1. tetragonal BiPb₃O₄F (space group #99): HSE calculated Eg^dir 3.30 eV
2. tetragonal Fe₂LuB₂ (space group #139): r²SCAN largest atom-resolved magnetic moment 1.89 μB, Js 0.71 T, magnitude of the spin polarization at the Fermi level 28 %, energy gain of the FM state over the most stable alternative spin configuration 6 meV per magnetic atom
3. Ca2LaBr6 (space group P21/m): HSE calculated Eg 0.79 eV
4. tetragonal FeNb₂Si₂ (space group #127): r²SCAN largest atom-resolved magnetic moment 2.80 μB, Js 0.00 T, magnitude of the spin polarization at the Fermi level 0.0 %, energy gain of the FM state over the most stable alternative spin configuration -144 meV per magnetic atom
5. monoclinic CoBa₂O₃ (space group #15): r2SCAN+U largest atom-resolved magnetic moment 2.35 μB, Js 0.00 T, energy gain of the FM state over the most stable alternative spin configuration -2 meV per magnetic atom
6. triclinic TiRb₂Sb₂S₆ (space group #2): r2SCAN+rVV10 calculated Eg 0.96 eV
7. LuTiTaO6 (space group P21): GGA-PBE calculated Eg 3.42 eV
8. orthorhombic PdYSi (space group #62): r²SCAN density 6.58 g/cm^3, ΔE vs. competing phases 22 meV/atom, atomization energy per atom 5.33 eV per atom, DOS at EF 0.46 per eV per atom
9. hexagonal Sn₂Ni₃Sm (space group #189): GGA-PBE density 8.65 g/cm^3, ΔE vs. competing phases 4 meV/atom, DOS at EF 0.65 per eV per atom
10. cubic MnI₂ (space group #227): r2SCAN+U (remark: the magnetic order is undecided) largest atom-resolved magnetic moment 4.65 μB, Js 0.55 T, energy gain of the FM state over the most stable alternative spin configuration 0.0 meV per magnetic atom [experiment: MnI2 (hexagonal, P-3m1): ordered moment = 4.6 μB (for Mn, neutron diffraction)]
11. rhombohedral CrLi₃H₆ (space group #148): r²SCAN formation energy from the elements -0.33 eV per atom
12. tetragonal BeNi₄Co₄ThSi₄ (space group #140): r²SCAN (remark: the magnetic order is undecided) largest atom-resolved magnetic moment 0.80 μB, Js 0.21 T, magnitude of the spin polarization at the Fermi level 31 %